First-principles data

rVV10 run on HfSnS2Se2 (Cm) finished: formation energy from the elements = -0.89 eV/atom
r²SCAN run on LiLu2RuO6 (P21/c, monoclinic), lattice parameters set to LiLa2RuO6 values (remark: doubtful: differences from other cells or methods may come from unequal k-meshes, smearings or other settings) finished: max. atomic spin moment ms = 1.833 μ_B
PBEsol+DMFT run on La2RhNiB2N2 (P-4m2, tetragonal) finished: max. long-lived d moment (PM state) = 0.006 μ_B, largest instantaneous d-shell magnetic moment = 1.223 μ_B, quasiparticle mass enhancement = 1.068
PBEsol run on K3InBr4 (I4/mmm), +1.2% biaxial strain in the (001) plane (remark: without LO-TO splitting) finished: ω_max(Γ) = 122 1/cm